Relaxed structures from a DFT study of P substituting for Si at the (101) twin boundary in C54 TiSi2

They can include metastable forms and reference structures, such as a clean host or a free molecule. Learned potentials proposed many of the starting structures, and made any amorphous part.

A bicrystal and its third vector (PSi111Ti56), relaxed in r2SCAN:
168
Lattice="8.228 4.885 0 -8.228 4.885 0 0 0 28.9704" pbc="T T T"
Si 2.458 2.668 0
Ti -3.07 2.871 0
Si -0.41 2.873 0
Si -6.572 5.11 0
Si 1.656 5.111 0
Si -3.704 5.315 0
Ti -1.044 5.313 0
Si 4.523 5.315 0
Ti 7.183 5.313 0
Si 2.457 7.552 0
Ti -3.069 7.756 0
Si -0.409 7.757 0
Ti 1.038 1.698 1.985
Ti -5.152 4.14 1.984
Si 0.289 4.138 2.042
Ti 3.075 4.14 1.985
Si -4.403 6.581 2.042
Ti 1.038 6.583 1.985
Si 3.825 6.581 2.042
Si 0.289 9.023 2.042
Si -1.758 1.707 2.071
Si -2.356 4.149 2.071
Si 5.872 4.149 2.071
Si -1.758 6.592 2.07
Si -0.308 0.541 4.136
Si -3.807 2.983 4.136
Ti -1.03 2.982 4.137
Si 1.758 2.953 4.103
Si 4.421 2.983 4.137
Si -5.872 5.396 4.103
Ti -3.084 5.424 4.137
Si -0.308 5.426 4.137
Si 2.356 5.395 4.103
Ti 5.144 5.424 4.137
Si 1.758 7.838 4.102
Ti -1.031 7.866 4.136
Si -2.362 1.821 6.213
Si 0.31 1.802 6.204
Si -4.424 4.245 6.205
Ti 1.028 4.243 6.183
Si 3.804 4.245 6.206
Si -1.751 4.264 6.213
Si 6.475 4.263 6.214
Ti -5.142 6.686 6.183
Si -2.363 6.706 6.214
Si 0.311 6.686 6.203
Ti 3.086 6.686 6.182
Ti 1.028 9.128 6.183
Ti -1.028 0.646 8.301
Ti -3.085 3.089 8.302
Si -0.309 3.087 8.275
Si 2.362 3.071 8.27
Ti 5.143 3.089 8.302
Si -6.475 5.511 8.269
Si -3.803 5.529 8.276
Ti -1.028 5.531 8.302
Si 1.751 5.513 8.27
Si 4.424 5.53 8.278
Si -0.312 7.97 8.275
Si 2.363 7.952 8.269
Ti 1.025 1.905 10.347
Ti -5.144 4.349 10.345
Si 0.307 4.348 10.343
Ti 3.088 4.354 10.346
Si -4.42 6.791 10.344
Si 3.807 6.792 10.347
Si 0.313 9.227 10.334
Si -1.764 1.944 10.379
Si -2.356 4.383 10.377
Si 5.875 4.382 10.382
Si -1.754 6.825 10.383
Ti 1.03 6.791 10.352
Si -0.289 0.742 12.407
Si -3.826 3.195 12.44
Si 1.788 3.205 12.373
Si 4.406 3.192 12.443
Si -5.863 5.625 12.393
Si -0.296 5.629 12.446
Si 2.357 5.636 12.412
Si 1.758 8.072 12.42
Ti -1.027 3.177 12.512
Ti -3.074 5.634 12.492
Ti 5.152 5.634 12.494
Ti -1.037 8.077 12.509
P 0.381 2.015 14.485
Ti 3.015 2.023 14.485
Si -2.49 2.215 14.485
Ti 1.028 4.411 14.485
Ti -7.194 4.505 14.485
Si -4.519 4.471 14.485
Si 3.698 4.458 14.485
Si 6.525 4.649 14.485
Si -1.692 4.654 14.485
Si 0.416 6.896 14.485
Ti 3.069 6.909 14.485
Si -2.475 7.098 14.485
Si -3.826 3.195 16.529
Ti -1.026 3.178 16.458
Si 4.407 3.192 16.527
Ti -3.075 5.634 16.478
Si -0.297 5.628 16.524
Ti 5.152 5.634 16.477
Ti -1.037 8.077 16.461
Si -0.29 0.742 16.562
Si 1.787 3.206 16.598
Si -5.861 5.626 16.577
Si 2.359 5.637 16.558
Si 1.756 8.073 16.55
Si -1.763 1.944 18.591
Ti 1.025 1.906 18.623
Ti -5.144 4.349 18.625
Si 0.307 4.349 18.628
Si -2.356 4.382 18.593
Ti 3.088 4.354 18.624
Si 5.874 4.382 18.588
Si -4.421 6.791 18.626
Si -1.754 6.824 18.587
Ti 1.03 6.791 18.618
Si 3.806 6.792 18.623
Si 0.314 9.228 18.635
Ti -1.028 0.646 20.669
Ti -3.085 3.089 20.668
Si -0.309 3.086 20.695
Si 2.362 3.071 20.7
Ti 5.144 3.089 20.668
Si -6.476 5.511 20.701
Si -3.803 5.529 20.694
Ti -1.029 5.531 20.668
Si 1.751 5.514 20.701
Si 4.424 5.529 20.692
Si -0.312 7.97 20.695
Si 2.364 7.953 20.702
Si -2.363 1.82 22.757
Si 0.31 1.803 22.766
Si -4.425 4.245 22.765
Ti 1.029 4.243 22.788
Si 3.804 4.245 22.764
Si -1.751 4.264 22.757
Si 6.476 4.263 22.756
Ti -5.142 6.686 22.787
Si -2.363 6.705 22.756
Si 0.311 6.687 22.767
Ti 3.086 6.686 22.788
Ti 1.028 9.128 22.787
Si -0.308 0.54 24.834
Si -3.807 2.983 24.834
Ti -1.03 2.981 24.833
Si 4.421 2.983 24.834
Ti -3.084 5.424 24.833
Si -0.308 5.425 24.834
Ti 5.144 5.424 24.833
Ti -1.031 7.866 24.834
Si 1.758 2.954 24.868
Si -5.872 5.396 24.868
Si 2.356 5.396 24.868
Si 1.758 7.839 24.868
Si -1.757 1.707 26.899
Si -2.358 4.149 26.899
Si 0.289 4.138 26.929
Si 5.87 4.149 26.899
Si -4.404 6.581 26.928
Si -1.756 6.592 26.9
Si 3.824 6.581 26.928
Si 0.289 9.023 26.929
Ti 1.038 1.698 26.986
Ti -5.152 4.14 26.986
Ti 3.075 4.14 26.986
Ti 1.038 6.583 26.985

A bicrystal and its third vector (PSi55Ti28), relaxed in r2SCAN:
84
Lattice="8.228 0 0.0006 0 4.885 0 0.002 0.0002 28.944" pbc="T T T"
Si 1.659 0.218 0.001
Si 4.523 0.427 0.002
Ti 7.182 0.425 0.001
Si 2.46 2.659 0.001
Ti 5.16 2.868 0.001
Si 7.818 2.869 0.001
Ti 1.037 1.695 1.98
Si 3.826 1.693 2.042
Si 0.289 4.135 2.039
Ti 3.079 4.138 1.98
Si 6.47 1.704 2.069
Si 5.875 4.146 2.07
Si 2.355 0.508 4.097
Ti 5.145 0.537 4.133
Si 7.923 0.538 4.131
Si 1.762 2.951 4.097
Si 4.421 2.981 4.132
Ti 7.199 2.979 4.133
Si 0.312 1.799 6.196
Ti 3.087 1.798 6.176
Si 5.868 1.818 6.209
Ti 1.029 4.24 6.177
Si 3.806 4.242 6.2
Si 6.476 4.261 6.208
Si 1.755 0.626 8.261
Si 4.426 0.643 8.268
Ti 7.202 0.645 8.294
Si 2.364 3.067 8.261
Ti 5.147 3.087 8.295
Si 7.92 3.083 8.264
Ti 1.028 1.901 10.343
Si 3.813 1.904 10.335
Si 0.315 4.34 10.321
Ti 3.091 4.35 10.334
Si 6.468 1.945 10.374
Si 5.88 4.383 10.371
Si 7.939 0.733 12.401
Si 2.369 0.75 12.38
Si 1.791 3.208 12.369
Si 4.405 3.192 12.431
Ti 5.156 0.748 12.478
Ti 7.207 3.177 12.513
P 0.386 2.007 14.474
Ti 3.014 2.027 14.473
Si 5.72 2.212 14.473
Ti 1.027 4.456 14.473
Si 3.707 4.469 14.474
Si 6.5 4.645 14.473
Ti 7.208 3.18 16.433
Ti 5.156 0.75 16.468
Si 7.938 0.735 16.545
Si 4.407 3.194 16.516
Si 2.368 0.753 16.567
Si 1.792 3.21 16.578
Ti 1.029 1.904 18.605
Si 3.813 1.906 18.613
Si 6.47 1.949 18.573
Si 0.315 4.343 18.626
Ti 3.092 4.353 18.613
Si 5.879 4.386 18.576
Si 1.756 0.627 20.686
Si 4.427 0.643 20.679
Ti 7.202 0.647 20.652
Si 2.365 3.069 20.686
Ti 5.148 3.088 20.652
Si 7.921 3.085 20.683
Si 5.871 1.819 22.738
Si 3.807 4.243 22.747
Si 6.478 4.262 22.739
Si 0.314 1.8 22.752
Ti 3.09 1.799 22.771
Ti 1.032 4.241 22.77
Si 2.357 0.509 24.85
Ti 5.148 0.538 24.813
Si 7.927 0.538 24.815
Si 4.424 2.982 24.815
Ti 7.202 2.979 24.814
Si 1.765 2.952 24.85
Si 3.83 1.693 26.905
Si 6.472 1.705 26.877
Si 0.292 4.135 26.906
Si 5.878 4.146 26.876
Ti 1.04 1.695 26.966
Ti 3.082 4.138 26.966
